formula; case; theory; remark; He ion energy required to give the threshold recoil in a head-on elastic collision [eV]; Ne ion energy required to give the threshold recoil in a head-on elastic collision [eV]; Ar ion energy required to give the threshold recoil in a head-on elastic collision [eV]; Kr ion energy required to give the threshold recoil in a head-on elastic collision [eV]; Xe ion energy required to give the threshold recoil in a head-on elastic collision [eV]; electron beam energy at the knock-on threshold [keV]
(100)-oriented aluminum with 18.9 × 10¹⁴ fluorine atoms/cm² added to its bare surface; recoil ejection of F from the surface, F bonded to 1 surface Al atom and 0.01 Å lower than the highest atom, initial velocity along the outward normal, 1.27 nm² supercell, T = 0 K; r2SCAN molecular dynamics; "this method missed its lab check on differences between elements' cohesive energies; from the kinematics of one elastic head-on hit from behind, so not a sputtering threshold"; 15.5; 8.93; 10.2; 14.8; 20.2; 72.2
rearranged form of fluorinated wurtzite ZnO(10-10), with F; recoil ejection of O from the surface, kick along the outward normal to the O atom, which has 4 O-Zn bonds to the surface and lies 1.75 Å below the highest atom, 1.34 nm² cell at 0 K; r2SCAN molecular dynamics; "not checked against measurements; from the kinematics of one elastic head-on hit from behind, so not a sputtering threshold"; 12.0; 7.81; 9.44; 14.3; 19.9; 53.4
(111)-oriented copper with 9.1 × 10¹⁴ oxygen atoms/cm² added to its bare surface; recoil ejection of Cu from the surface, Cu pushed directly away from the surface along its normal, 6 Cu-Cu and 2 Cu-O bonds holding it, 0.75 Å beneath the uppermost atom, 0.66 nm² cell at 0 K; r2SCAN molecular dynamics; "this method missed its lab check on differences between elements' cohesive energies; may be off, as the trajectory didn't conserve energy well; from the kinematics of one elastic head-on hit from behind, so not a sputtering threshold"; 34.1; 10.4; 8.03; 7.76; 8.66; 186
hydroxylated anatase TiO2(001), with 4.7 terminal OH per nm²; recoil ejection of H from the surface, outward normal impulse on an outermost hydrogen atom bound to 1 surface oxygen atom, 1.28 nm² simulation cell at 0 K; r2SCAN molecular dynamics; "not checked against measurements; from the kinematics of one elastic head-on hit from behind, so not a sputtering threshold"; 9.02; 32.0; 60.4; 123; 192; 2.66